formula; symmetry; system; functional; result
Pd12Ag6Tl; R-3; (01-12) surface plane; r2SCAN; work function 4.64 eV
BaCd26OS26; Fm-3m; -; r²SCANh; calculated band gap 1.59 eV
CoPO4; Cmcm; nonmagnetic calculation; r2SCAN; volume 9.4 Å³ per atom
Hf3Os4Sn; Im-3m; -; a learned potential, on a structure that the potential relaxed and DFT didn't; "volume by a learned potential, on a structure that it relaxed and DFT didn't 16.79 Å³ per atom; formation energy by a learned potential, on a structure that it relaxed and DFT didn't -0.524 eV per atom; energy above rivals by a learned potential, on a structure that it relaxed and DFT didn't 20 meV per atom"
RbHf3TiN5; R3m; -; r2SCAN; "shear modulus 107 GPa; Young's modulus 268 GPa"
WMo2C3; P4/mmm; -; r2SCAN; bulk modulus 284 GPa
Ba4Ti3O10; Cmce; -; HSE06; energy of formation -3.17 eV per atom
Ti3Ru6AlSi2; Immm; -; r2SCAN; energy of formation -0.93 eV per atom